Formula  Symmetry  System  Method  Calculated bandgap energy [eV]
Fe5Ge  P-3m1  -  PBEsol+DMFT  0.00
Na2TlPO4  I-42m  -  r2SCAN+D3(BJ)  4.04
Ba4Ca5Sr4  I4/m  (100) face, 7.4 Å film  r2SCAN+D3(BJ)  0.00
Ag2Br4Pb  C2/m  (110) face, 4.2 Å film  HSE03  2.37